First-principles data

harmonic transition-state theory on r²SCAN+rVV10//rev-vdW-DF2 run on CHCHCHCHCHC* → CHCHCHC* + C2H2* on the Al-terminated γ-TiAl (110) surface (remark: the same calculation in rev-vdW-DF2 missed its lab check on barriers; the slab's lower magnetic state isn't used) finished: log10 of the forward rate constant in s⁻¹ at 200 °C = 3.6, log10 of the forward rate constant in s⁻¹ at 300 °C = 5.4, log10 of the forward rate constant in s⁻¹ at 400 °C = 6.6, log₁₀(k_−1/s⁻¹), reverse step, per site with θ = 1 for each reacting adsorbate, T = 300 °C = -1.9
harmonic transition-state theory on rev-vdW-DF2 run on F atom transfer from adsorbed PF2 to the Si-terminated NiSi2(111) surface, leaving PF* (remark: this method missed its lab check on barriers) finished: log10 of the forward rate constant in s⁻¹ at 200 °C = 5.3, log10 of the forward rate constant in s⁻¹ at 300 °C = 6.5, log10 of the forward rate constant in s⁻¹ at 400 °C = 7.4, log₁₀(k_−1/s⁻¹), reverse step, per site with θ = 1 for each reacting adsorbate, T = 300 °C = -1.6
harmonic transition-state theory on optB88-vdW//rev-vdW-DF2 run on the reaction Rh(acac)(CO)2* → Rh(CH3C(O)CHC(CH2)O)(CO)2* + H* on Rh(111) precovered with 5.1 O per nm², 1.57 nm² cell, acac: acetylacetonate (remark: the same calculation in rev-vdW-DF2 missed its lab check on clean surfaces' barriers; may be too fast, as any rise to the separated fragments isn't counted) finished: log10 of the forward rate constant in s⁻¹ at 200 °C = 7.6, log10 of the forward rate constant in s⁻¹ at 300 °C = 8.4, log10 of the forward rate constant in s⁻¹ at 400 °C = 9.0, log10 of the unblocked reaction probability per gas-surface encounter at 300 °C (no blocking by the layer) = 0.0
harmonic transition-state theory on optB88-vdW//rev-vdW-DF2 run on the reaction CHCHC(CHC)CHCH* → CHCHC(CHC)CHC* + H* on Ni(111) (remark: the same calculation in rev-vdW-DF2 missed its lab check on barriers) finished: log10 of the forward rate constant in s⁻¹ at 200 °C = 7.6, log10 of the forward rate constant in s⁻¹ at 300 °C = 8.6, log10 of the forward rate constant in s⁻¹ at 400 °C = 9.3, log₁₀(k_−1/s⁻¹), reverse step, per site with θ = 1 for each reacting adsorbate, T = 300 °C = 7.9
harmonic transition-state theory on rev-vdW-DF2 run on CH3N(CH)CCHN(CH2)CH2* ⟶ CH3N(C)CCHN(CH2)CH2* + H* at the Ni-terminated (100) facet of δ-phase Ni2Si (lattice constants b < a < c) (remark: this method missed its lab check on barriers) finished: log10 of the forward rate constant in s⁻¹ at 200 °C = 5.4, log10 of the forward rate constant in s⁻¹ at 300 °C = 6.8, log10 of the forward rate constant in s⁻¹ at 400 °C = 7.8, log₁₀(k_−1/s⁻¹), reverse step, per site with θ = 1 for each reacting adsorbate, T = 300 °C = 9.9
harmonic transition-state theory on RPBE//rev-vdW-DF2 run on CH3C(C)CO* dissociation into CH3CC* and CO* on Ru(0001) finished: log10 of the forward rate constant in s⁻¹ at 200 °C = 5.9, log10 of the forward rate constant in s⁻¹ at 300 °C = 7.3, log10 of the forward rate constant in s⁻¹ at 400 °C = 8.3, log₁₀(k_−1/s⁻¹), reverse step, per site with θ = 1 for each reacting adsorbate, T = 300 °C = -1.6
harmonic transition-state theory on r²SCAN+rVV10//rev-vdW-DF2 run on the reaction cyclo[C(CH3)(SiCl2)CHCHCHCH]* → (MeCp)* + SiCl2* on Si-terminated ZrSi2(021) (axes c < a < b) (remark: the same calculation in rev-vdW-DF2 missed its lab check on barriers) finished: log10 of the forward rate constant in s⁻¹ at 200 °C = 3.3, log10 of the forward rate constant in s⁻¹ at 300 °C = 5.1, log10 of the forward rate constant in s⁻¹ at 400 °C = 6.3, log₁₀(k_−1/s⁻¹), reverse step, per site with θ = 1 for each reacting adsorbate, T = 300 °C = -1.2
harmonic transition-state theory on RPBE//rev-vdW-DF2 run on the reaction IrCp(CO)2* → Ir(CO)2* + (Cp)* on Al/Ir-terminated IrAl(110) (remark: DFT didn't follow the whole path) finished: log10 of the forward rate constant in s⁻¹ at 200 °C = 4.4, log10 of the forward rate constant in s⁻¹ at 300 °C = 6.0, log10 of the forward rate constant in s⁻¹ at 400 °C = 7.1, log₁₀(k_−1/s⁻¹), reverse step, per site with θ = 1 for each reacting adsorbate, T = 300 °C = 4.0, log₁₀ of the surface reaction probability per collision from the gas phase at 300 °C = -2.4
harmonic transition-state theory on rev-vdW-DF2 run on reaction Ti(N(CH3)2)* → Ti* + N(CH3)2* on Si-terminated TiSi(210) (axes b < c < a) (remark: this method missed its lab check on barriers) finished: log10 of the forward rate constant in s⁻¹ at 200 °C = 1.0, log10 of the forward rate constant in s⁻¹ at 300 °C = 3.2, log10 of the forward rate constant in s⁻¹ at 400 °C = 4.7, log₁₀(k_−1/s⁻¹), reverse step, per site with θ = 1 for each reacting adsorbate, T = 300 °C = 11.4
harmonic transition-state theory on RPBE//rev-vdW-DF2 run on reaction Ir(EtCp)(chd)* → Ir(EtCp)* + chd* on Ir(211), chd: 1,3-cyclohexadiene (remark: no saddle was found on the path) finished: log10 of the forward rate constant in s⁻¹ at 200 °C = 7.9, log10 of the forward rate constant in s⁻¹ at 300 °C = 9.0, log10 of the forward rate constant in s⁻¹ at 400 °C = 9.8, log₁₀(k_−1/s⁻¹), reverse step, per site with θ = 1 for each reacting adsorbate, T = 300 °C = -6.7, log₁₀ of the surface reaction probability per collision from the gas phase at 300 °C = 0.0
harmonic transition-state theory on optB88-vdW//rev-vdW-DF2 run on the reaction SiF3CH3* → SiF2CH3* + F* on Mo(110) (remark: the same calculation in rev-vdW-DF2 missed its lab check on barriers; DFT didn't follow the whole path) finished: log10 of the forward rate constant in s⁻¹ at 200 °C = 7.4, log10 of the forward rate constant in s⁻¹ at 300 °C = 8.0, log10 of the forward rate constant in s⁻¹ at 400 °C = 8.5, log₁₀(k_−1/s⁻¹), reverse step, per site with θ = 1 for each reacting adsorbate, T = 300 °C = 2.9, log₁₀ of the surface reaction probability per collision from the gas phase at 300 °C = -4.1
harmonic transition-state theory on rev-vdW-DF2 run on dissociation of adsorbed WI into adsorbed W and I on Si-terminated tetragonal WSi2(112) (remark: this method missed its lab check on barriers) finished: log10 of the forward rate constant in s⁻¹ at 200 °C = -4.0, log10 of the forward rate constant in s⁻¹ at 300 °C = -1.1, log10 of the forward rate constant in s⁻¹ at 400 °C = 0.9, log₁₀(k_−1/s⁻¹), reverse step, per site with θ = 1 for each reacting adsorbate, T = 300 °C = 7.6
harmonic transition-state theory on r²SCAN+rVV10//rev-vdW-DF2 run on the reaction AlH(CH3)* → AlH* + CH3* on Al-terminated Al3Ti(110) (remark: the same calculation in rev-vdW-DF2 missed its lab check on barriers; the saddle is mainly another motion than the bond's breaking) finished: log10 of the forward rate constant in s⁻¹ at 200 °C = 6.6, log10 of the forward rate constant in s⁻¹ at 300 °C = 7.6, log10 of the forward rate constant in s⁻¹ at 400 °C = 8.4, log₁₀(k_−1/s⁻¹), reverse step, per site with θ = 1 for each reacting adsorbate, T = 300 °C = 12.2
harmonic transition-state theory on RPBE//rev-vdW-DF2 run on splitting of Sc(C2H5)Br2* into ScBr2* + C2H5* on the mixed aluminum/scandium-terminated Al3Sc(111) surface finished: log10 of the forward rate constant in s⁻¹ at 200 °C = 6.7, log10 of the forward rate constant in s⁻¹ at 300 °C = 7.7, log10 of the forward rate constant in s⁻¹ at 400 °C = 8.5, log₁₀(k_−1/s⁻¹), reverse step, per site with θ = 1 for each reacting adsorbate, T = 300 °C = 9.4
harmonic transition-state theory on r²SCAN+rVV10//rev-vdW-DF2 run on splitting of CH3NH* into CH3* + NH* on the mixed cobalt/silicon-terminated CoSi2(110) surface (remark: the same calculation in rev-vdW-DF2 missed its lab check on barriers) finished: log10 of the forward rate constant in s⁻¹ at 200 °C = -9.4, log10 of the forward rate constant in s⁻¹ at 300 °C = -5.4, log10 of the forward rate constant in s⁻¹ at 400 °C = -2.6, log₁₀(k_−1/s⁻¹), reverse step, per site with θ = 1 for each reacting adsorbate, T = 300 °C = -9.5
harmonic transition-state theory on r²SCAN+rVV10//rev-vdW-DF2 run on dissociation of adsorbed CH2NCH into adsorbed CH2NC and an adsorbed H atom on Si-terminated IrSi(011) (axes b < a < c) (remark: the same calculation in rev-vdW-DF2 missed its lab check on barriers) finished: log10 of the forward rate constant in s⁻¹ at 200 °C = 5.7, log10 of the forward rate constant in s⁻¹ at 300 °C = 7.0, log10 of the forward rate constant in s⁻¹ at 400 °C = 7.9, log₁₀(k_−1/s⁻¹), reverse step, per site with θ = 1 for each reacting adsorbate, T = 300 °C = 5.3
harmonic transition-state theory on rev-vdW-DF2 run on elementary step CCCCC* → CCCC* + C* on the Si-terminated (111) surface of C54-TiSi2 (remark: this method missed its lab check on barriers; the surface itself rearranges; the barrier may be too low, as DFT didn't follow the whole path) finished: log10 of the forward rate constant in s⁻¹ at 200 °C = -1.4, log10 of the forward rate constant in s⁻¹ at 300 °C = 1.2, log10 of the forward rate constant in s⁻¹ at 400 °C = 3.0, log₁₀(k_−1/s⁻¹), reverse step, per site with θ = 1 for each reacting adsorbate, T = 300 °C = 4.1
harmonic transition-state theory on optB88-vdW//rev-vdW-DF2 run on surface reaction Al(CH3)2Cl2(ads) + RhCl2(ads) → Al(CH3)Cl2(ads) + Rh(CH3)Cl2(ads) on Al/Rh-terminated RhAl(110) (remark: the same calculation in rev-vdW-DF2 missed its lab check on barriers; a lower path, on which other bonds change too, may exist) finished: common logarithm of the rate constant of the forward reaction in s⁻¹ per site, at 200 °C and unit coverages = 0.7, common logarithm of the rate constant of the forward reaction in s⁻¹ per site, at 300 °C and unit coverages = 2.7, common logarithm of the rate constant of the forward reaction in s⁻¹ per site, at 400 °C and unit coverages = 4.1, log₁₀(k_−1/s⁻¹), reverse step, per site with θ = 1 for each reacting adsorbate, T = 300 °C = 1.8
harmonic transition-state theory on RPBE//rev-vdW-DF2 run on the reaction CH2C* → CH2* + C* on Co(0001) finished: log10 of the forward rate constant in s⁻¹ at 200 °C = -4.1, log10 of the forward rate constant in s⁻¹ at 300 °C = -1.1, log10 of the forward rate constant in s⁻¹ at 400 °C = 1.0, log₁₀(k_−1/s⁻¹), reverse step, per site with θ = 1 for each reacting adsorbate, T = 300 °C = 6.4
harmonic transition-state theory on rev-vdW-DF2 run on the reaction COOH* → CO2* + H* on Al-terminated RuAl(100) (remark: this method missed its lab check on barriers) finished: log10 of the forward rate constant in s⁻¹ at 200 °C = 0.7, log10 of the forward rate constant in s⁻¹ at 300 °C = 2.7, log10 of the forward rate constant in s⁻¹ at 400 °C = 4.1, log₁₀(k_−1/s⁻¹), reverse step, per site with θ = 1 for each reacting adsorbate, T = 300 °C = -3.9
harmonic transition-state theory on RPBE//rev-vdW-DF2 run on reaction Ta(HF)N* → TaN* + HF* on N-terminated ε-TaN(10-11) (remark: a reactant or product has no intact minimum) finished: log10 of the forward rate constant in s⁻¹ at 200 °C = 10.1, log10 of the forward rate constant in s⁻¹ at 300 °C = 10.6, log10 of the forward rate constant in s⁻¹ at 400 °C = 11.0
harmonic transition-state theory on RPBE//rev-vdW-DF2 run on conversion of adsorbed H2O and adsorbed bromine into adsorbed HBr and adsorbed OH on W(110) finished: common logarithm of the rate constant of the forward reaction in s⁻¹ per site, at 200 °C and unit coverages = 0.1, common logarithm of the rate constant of the forward reaction in s⁻¹ per site, at 300 °C and unit coverages = 2.3, common logarithm of the rate constant of the forward reaction in s⁻¹ per site, at 400 °C and unit coverages = 3.8, log₁₀(k_−1/s⁻¹), reverse step, per site with θ = 1 for each reacting adsorbate, T = 300 °C = 12.3
harmonic transition-state theory on RPBE//rev-vdW-DF2 run on the reaction Co(tmeda)(CH3)Cl* → Co(tmeda)Cl* + CH3* on Al/Co-terminated CoAl(110), tmeda: tetramethylethylenediamine (remark: may include the slab's own magnetism) finished: log10 of the forward rate constant in s⁻¹ at 200 °C = 13.0, log10 of the forward rate constant in s⁻¹ at 300 °C = 13.1, log10 of the forward rate constant in s⁻¹ at 400 °C = 13.1, log₁₀(k_−1/s⁻¹), reverse step, per site with θ = 1 for each reacting adsorbate, T = 300 °C = 2.9
harmonic transition-state theory on rev-vdW-DF2 run on dissociation of Mo(HI)(NH)I2* into Mo(NH)I2* and HI* on Mo/N-terminated β-Mo2N(001) (remark: this method missed its lab check on barriers; a bond is so stretched that an adsorbate may be little more than its pieces; the program warned about an electronic state; the path may not begin at the reactant's pose; only an estimate, as no saddle converged) finished: log10 of the forward rate constant in s⁻¹ at 200 °C = 11.0, log10 of the forward rate constant in s⁻¹ at 300 °C = 11.3, log10 of the forward rate constant in s⁻¹ at 400 °C = 11.5